Q: What does r2SCAN+rVV10 give for Cs2ThI6 (Fm-3m)?
A: The highest Γ-point phonon frequency without LO–TO splitting is 153 cm^-1, the Raman shift of the strongest line from 120 to 400 cm⁻¹ is 142 cm^-1, the Raman efficiency of the most intense line between 120 and 400 cm⁻¹ is 461.7 10⁻⁹ per cm and steradian, the total Raman scattering efficiency in the 120–400 cm⁻¹ range (excluding LO modes) is 461.7 10⁻⁹ per cm and steradian and the integrated intensity of the strongest Raman peak between 120 and 400 cm⁻¹ relative to the whole spectrum is 30 %.

Task: estimate the vdW-DF3-opt2 result for ZrP2O6 (R-3).
Answer: highest Γ-point phonon frequency without LO–TO splitting 1098 cm^-1 and Raman shift of the strongest line from 700 to 1400 cm⁻¹ 1019 cm^-1